Calculated properties

When a surface Ge atom (bonded to O and Ge, and to 2 O of the adsorbate; 1.2 Å below the adsorbate-free surface's top heavy atom) beside reacted O3 (split into O (on Ge) and O2 (on Ge)) on Ge(100)-(2×1) with every dimer capped by one OH and one H, the OH groups aligned on one side of the row (adsorbed at a surface density of 0.78 × 10¹⁴ per cm²) is calculated with r2SCAN ΔSCF on r2SCAN+rVV10 geometries (remark: a 3p hole stands in for the 3d one; other products may be lower), the core-level Ge 3d5/2 binding energy (from the vacuum level of the adsorbate-free surface, calibrated to one measured line) is 35.25 eV, the core-level Ge 3d5/2 binding-energy shift (relative to the substrate's own line) is 1.41 eV, the initial-state part of the Ge 3d5/2 shift (relative to the substrate's own line) is 0.56 eV and the final-state (screening) part of the Ge 3d5/2 shift (relative to the substrate's own line) is 0.85 eV.